monoclinic (P21/c) HfO2 with Sc on 3.12% of the cation sites and Ta on 3.12% of the cation sites, stress-free, one quasi-random Hf30ScTaO64 cell / r²SCAN+rVV10 / density ρ: 10.038 g/cc / effective polar phonon frequency: 346 cm⁻¹
V/N co-substituted tetragonal Hf0.5Zr0.5O2 of space group P42/nmc, with V on 6.25% of cation sites and N on 3.12% of anion sites, zero stress, one Hf15Zr15V2O62N2 special quasirandom structure (SQS) / r²SCAN+rVV10 / density ρ: 8.049 g/cc